Calculated properties

Crystal, Symmetry, Theory, Result
tetragonal Au1 Pb3, I-42m, r2SCAN, D(E_F) 0.45 per eV per atom
cubic Ni9 Se8, Fm-3m, r2SCAN, Ni 3d contribution to N(E_F) in states per eV per Ni atom 0.78; Se 4p contribution to N(E_F) in states per eV per Se atom 0.51
orthorhombic Dy1 Mn2, Cmcm, r2SCAN, average Dy Bader charge 1.21 e; average Mn Bader charge -0.60 e
hexagonal Ba1 Cu2 Mg1, P63/mmc, r2SCAN, average Ba Bader charge 1.11 e; average Mg Bader charge 1.32 e; average Cu Bader charge -1.21 e